Computed values

| crystal | space group | system | theory | remark | result |
|---|---|---|---|---|---|
| the gas-phase reaction P(NHMe)3 → P(NHMe)2 + NHMe | - | - | a collision-limit estimate on r²SCAN-D4//PBE0-D3(BJ) | not checked against measurements | log10 k∞ (s⁻¹), upper bound, 200 °C -12.4; log10 k∞ (s⁻¹), upper bound, 300 °C -6.8; log10 k∞ (s⁻¹), upper bound, 400 °C -2.9 |
| the reaction Cu(iPr-amd)* → Cu* + iPr-amd* on Cu(111) | - | iPr-amd: N,N'-diisopropylacetamidinate | rev-vdW-DF2 | this method puts whole depositions too far uphill | surface reaction energy ΔE, each adsorbate in its own cell 0.18 eV |
| gas-phase reaction Hf(CH3O)3Cp + Si(O)(OSiH3)2 → Hf(OSi(OCH3)(OSiH3)2)(CH3O)2Cp | - | second reactant: a molecular model of a silanone, which is an Si=O; surface modeled: silica | ωB97X-D3(BJ) | - | molar reaction entropy ΔrS at T = 298 K and p = 1 bar -213.8 J/(mol K); ZPE correction to ΔH_rxn 9.9 kJ mol⁻¹ |
| aqueous ligand exchange [MnF(H2O)5]²⁺ + F⁻ → [MnF2(H2O)4]⁺ + H2O | - | - | ωB97M-V/C-PCM//B3LYP-D4 with no outer waters | the same calculation in ωB97M-V/SMD missed its lab check | log stability constant (log₁₀ K) at 25 °C 30.3 |
| B segregant at the N-terminated Cu(111)/TiN(111) coincidence interface | - | A = 0.66 nm² per solute, coincidence lattice of 4:3 surface meshes, azimuthal rotation 30°, TiN strained by -2.4% and -2.4% | RPBE | the same calculation in r2SCAN missed its lab check; an idealized interface, with no sites tried inside the TiN | change in ideal work of separation per segregant atom, Rice-Wang thermodynamic model, segregant on the TiN fracture surface (negative if embrittling) -1.52 eV |
| amorphous SiO2 with 4.1 OH per nm² | - | band of the symmetric C-H stretch of CH3 bonded to N (2 modes per cell) at the reacting site before the step O-H* + O-SiMe2(NMe2)* → (O)2SiMe2* + HNMe2 (earlier: SiMe2(NMe2)2 binds at O-H and loses NMe2 as HNMe2), 1.5 nm² cell | r²SCAN+rVV10 | such values missed their lab check in r2SCAN+rVV10; one small patch, and a learned potential made the glass | harmonic wave number of the lowest-energy mode in the band 2959 cm-1; harmonic frequency ω of the band's highest-frequency mode 2971 cm-1 |
| K adatom on free-standing monolayer phosphorene | - | - | r²SCAN+rVV10 | - | thermodynamically stable charge state with the Fermi level at mid-gap 1 e |
| cubic Y2O3 | Ia-3 | vacancy of O next to a vacancy of O, in its lowest form at each charge | DD-r²SCAN | a doubtful electronic state; not checked against measurements | Ω_rel at q = 0 2.3 Å3; minimum dE_f/dε over defect orientations for biaxial tensile strain in the (001) plane, charge state 0 -45 meV/%; (dE_f/dε_∥)_max over orientations, (001) biaxial strain, tension positive, q = 0 -9 meV/%; rate of change of the formation energy with uniaxial-stress tensile strain along [110], q = 0, lowest value over orientations -18 meV/%; rate of change of the formation energy with uniaxial-stress tensile strain along [110], q = 0, highest value over orientations -1 meV/% |
| N_Mo in MoSi2(112) (tetragonal, Si-terminated, site depth 3.1 Å) | - | N does not stay on-site when relaxed | rev-vdW-DF2 | - | height of N relative to the top atomic plane of the clean surface -2.03 Å; off-centre displacement of the nitrogen atom 1.46 Å; r(N–nearest Si) 1.78 Å; net charge on nitrogen (Bader partitioning) -2.34 e; maximum host-atom displacement 0.61 Å |
| beta-Si3N4 | - | B_Si, total spin moment of 1 μB in the 0 charge state and 0 μB in the -1 charge state | HISS | such values missed their lab check | vertical transition energy for radiative electron capture, initial charge state 0 4.17 eV; E_abs for electron photoemission to the conduction band from q = -1 (vertical) 6.33 eV; classical (Franck-Condon) emission energy for radiative hole capture at charge -1 0.30 eV; vertical photoionization energy for hole emission from charge state 0 2.46 eV |
| the gas-phase dissociative electron attachment e⁻ + RuEt(CO)2 → Ru(CO)2 + C2H5⁻ | - | - | B2GP-PLYP-D3(BJ)//ωB97X-D3(BJ) | not checked against measurements | thermochemical threshold Eth(0 K) 2.72 eV |
| gas-phase dissociative electron attachment e⁻ + Et2S → CH3CHSCH2CH3 + H⁻ | - | parent molecule: diethyl sulfide | ωB97M-V//ωB97X-D3(BJ) | not checked against measurements | thermochemical threshold Eth(0 K) 3.13 eV |